DFT results

LiScBr4 (lithium scandium bromide) in P2/m, #10 | r2SCAN+rVV10 | electron mass (along b) 0.55 m_e
AcSnSbO6 in P-31c | r²SCAN | electron mass (in the ab plane) 0.37 m_e | electron mass (along c) 0.44 m_e
C7H2Br2FN in P21/c | r2SCAN+rVV10 | electron mass (along a) 1.6 m_e | electron mass (along b) 26 m_e | electron mass (along c) 33 m_e
LiTlO in Pmmn | r2SCAN+rVV10 | electron mass (along b) 0.21 m_e | electron mass (along c) 0.99 m_e | electron mass (along a) 1.2 m_e
ZnK2Si2O6 in C2221, #20 | r²SCAN | electron mass (along c) 0.46 m_e | electron mass (along b) 0.47 m_e | electron mass (along a) 0.48 m_e
CsScS2 (cesium scandium sulfide) in R-3m, #166 | r2SCAN+rVV10 | electron mass (in the ab plane) 0.50 m_e | electron mass (along c) 0.66 m_e
NaTl3Cl6 (sodium thallium chloride) in P21/c, #14 | r2SCAN+rVV10 | electron mass (at 6° from the normal to the ab plane) 1.2 m_e | electron mass (along b) 1.3 m_e | electron mass (at 6° from a) 1.5 m_e
NaPu2Br6 (sodium plutonium bromide) in R3, #146 | r2SCAN+rVV10 | electron mass (in the ab plane) 29 m_e | electron mass (along c) 5.6 m_e
HgAlCl4 (mercury aluminum chloride) in P-1, #2 | r2SCAN+rVV10 | electron mass (at 3° from [111]) 0.84 m_e | electron mass (at 31° from [01−1]) 2.7 m_e | electron mass (at 17° from a) 7.4 m_e
Cs2SbHCl6 in Cm, #8 | r2SCAN+rVV10 | electron mass (along c) 0.35 m_e | electron mass (along b) 3.4 m_e | electron mass (normal to the bc plane) 3.5 m_e
Sr(OH)Cl·4H2O in P-1, #2 | r2SCAN+rVV10 | electron mass (at 14° from [101]) 0.48 m_e | electron mass (at 2° from [10−1]) 0.51 m_e | electron mass (at 4° from the normal to the ac plane) 0.59 m_e
Na3TlRh2O6 (sodium thallium rhodium oxide) in C2/m, #12 | r²SCAN | electron mass (at 3° from the normal to the ab plane) 0.58 m_e | electron mass (across that direction) 0.53 m_e
Pr2Ti2O5S2 in I4/mmm | r²SCAN | electron mass (in the ab plane) 0.62 m_e
CrF5 (chromium fluoride) in P212121, #19 | r2SCAN+U+rVV10 | electron mass (along b) 32 m_e
Rb6Ge2O7 in P21/c, #14 | r²SCAN | electron mass (at 16° from the normal to the ab plane) 0.40 m_e | electron mass (at 16° from a) 0.42 m_e | electron mass (along b) 0.43 m_e
CdThAs2O8 in I-4m2, #119 | r²SCAN | electron mass (in the ab plane) 0.44 m_e | electron mass (along c) 0.37 m_e